Calculated properties

YZr2Zn (P4mm); r2SCAN; absorption cross section per particle volume (C_abs/V) for a small sphere immersed in water, 400 to 700 nm 17 μm²/μm³; absorption cross section per particle volume (C_abs/V) for a small sphere immersed in water, 700 to 1350 nm 4.9 μm²/μm³
YNi3Cu2 (No. 191); r2SCAN; absorption cross section per particle volume (C_abs/V) for a small sphere immersed in water, 400 to 700 nm 18 μm²/μm³; absorption cross section per particle volume (C_abs/V) for a small sphere immersed in water, 700 to 1350 nm 3.9 μm²/μm³
Zr4IrPd (P4/mcc); r2SCAN; absorption cross section per particle volume (C_abs/V) for a small sphere immersed in water, 400 to 700 nm 16 μm²/μm³; absorption cross section per particle volume (C_abs/V) for a small sphere immersed in water, 700 to 1350 nm 4.3 μm²/μm³
MoRh4Pt3 (No. 139); r2SCAN; absorption cross section per particle volume (C_abs/V) for a small sphere immersed in water, 400 to 700 nm 7.6 μm²/μm³; absorption cross section per particle volume (C_abs/V) for a small sphere immersed in water, 700 to 1350 nm 1.8 μm²/μm³